Simulation summary

W(110) with one threefold-site O atom per two top-layer W atoms (2×1 periodicity), O atom (in ClMoO2; bonded to Mo, and to 3 W of the surface) of reacted MoO2Cl2 (split into ClMoO2 (on W) and Cl (on W)), coverage 0.88 per nm²
functional: r2SCAN+rVV10
remark: other products may be lower
length of the O–Mo bond: 2.06 angstrom
min. O-W bond length (to surface): 2.07 angstrom
longest adsorbate–surface O–W bond: 2.44 angstrom
Δz above the uppermost heavy atom of the adsorbate-free surface: 0.3 angstrom

Si(100)-(2×1):H with H–Si–Si–H dimers, O atom (bonded to Mo, and to Si of the surface) of intact adsorbed MoOCl4, coverage 0.85 per nm²
functional: r2SCAN+rVV10
remark: partly dissociated, with a bond stretched by over 18%; at best metastable, as a reacted form is lower; a bond of the surface opens
length of the O–Mo bond: 1.90 angstrom
r(O_ads–Si_surf): 1.67 angstrom
Δz above the uppermost heavy atom of the adsorbate-free surface: 1.8 angstrom

bare (010) face of beta-Ga2O3, O atom (bonded to Mo) of intact adsorbed MoO2Cl2, coverage 0.73 per nm²
functional: r2SCAN+rVV10
remark: the surface is metastable, as it has a lower form; at best metastable, as a reacted form is lower
length of the O–Mo bond: 1.67 angstrom
Δz above the uppermost heavy atom of the adsorbate-free surface: 3.0 angstrom